First-principles data

Within SG4, IrV5 in #65 is found to have a mean density of states in a window of roughly ±0.2 eV centred on E_F of 0.775 states/eV per atom.
Fe2Pd3Cu in P4/mmm was studied in r²SCAN+rVV10, where its ΔE_f equals -0.13 eV/atom.
ordered InP0.6As0.4 in #5 was studied in GFN1-xTB (tight binding), where its frequency of the lowest Γ-point optical mode (negative values denote imaginary frequencies) equals 50.68 cm-1.
Ag5Sn in #5 was studied in HSE06, where its ΔE_f equals -0.01 eV/atom.
GaH3 in #71 (on the lattice of AlH3) was studied in LDA, where its mean density of states in a window of roughly ±0.2 eV centred on E_F equals 0.144 states/eV per atom.
InO6SbTe in #149 was studied in LDA (remark: doubtful: it relaxed to a cell whose proportions differ from the given one's by over 8%), where its G_Hill equals 25.79 GPa, its E_Hill equals 67.95 GPa, its stiffness matrix element C11 equals 185.7 GPa, its stiffness matrix element C12 equals 103.2 GPa, its stiffness matrix element C13 equals 36.47 GPa and its stiffness matrix element C33 equals 39.34 GPa.
LaLuO8V2 in #119 (+1% biaxial strain in the (001) plane) was studied in r2SCAN, where its frequency of the lowest Γ-point optical mode (negative values denote imaginary frequencies) equals 91.73 cm-1, its ε_∞ (isotropic average) equals 3.993, its direction-averaged n(0) equals 1.998 and its birefringence (n_e − n_o) equals 0.197.
Within LDA, HfPt4Se9Te in #156 (+2.4% biaxial strain in the (0001) plane) is found to have a calculated E_g of 0.00 eV.
MoTi3 in #71 was studied in PBEsol, where its mean density of states in a window of roughly ±0.2 eV centred on E_F equals 1.351 states/eV per atom, its mean Fermi velocity ⟨v_F⟩ equals 2.747 10⁵ m/s, its G_Hill equals 52.46 GPa, its E_Hill equals 139.7 GPa, its ν_H equals 0.331 and its isotropic aggregate V_P equals 5.795 km/s.
GeTeTi in #129 was studied in HISS, where its calculated E_g equals 0.00 eV.
As5In6Sb in #8 was studied in AM05 (remark: doubtful: it includes the strain energy of another functional's geometry), where its ΔE_f equals -0.08 eV/atom.
Within PBEsol, Ag2Ga2Se3Te in #5 (remark: without LO-TO splitting) is found to have a highest-frequency Γ mode without LO–TO splitting of 232 cm-1.
Within OFR2, AlAuNi2 in #123 is found to have a cell volume per atom of 12.6 Å3/atom.
Bi2PdSn in #65 was studied in PBEsol (remark: doubtful), where its mean Fermi velocity ⟨v_F⟩ equals 8.263 10⁵ m/s.
Within PBEsol+DMFT, B19 AuTi (+0.5% biaxial strain in the (001) plane) is found to have a highest long-lived on-site d-electron moment in the paramagnetic (PM) phase of 0.584 μB, a maximum equal-time d-shell moment of 1.745 μB and a quasiparticle mass renormalisation of 1.623.
CaCu2Si2Sr in #99 was studied in PBEsol, where its theoretical density equals 4.315 g/cm^3, its mean NN distance equals 2.631 Å, its unit-cell parameter a equals 4.174 Å, its lattice constant c equals 6.869 Å and its ⟨d⟩ from the Cu site to its 4 NNs equals 2.426 Å.